Calculated properties

Crystal, Space group, Case, Functional, Substitution energy [eV]
MoTiTe₄, P-6m2, "Sb-on-Mo substitution, substituted fraction x = 1/4", rev-vdW-DF2, 2.63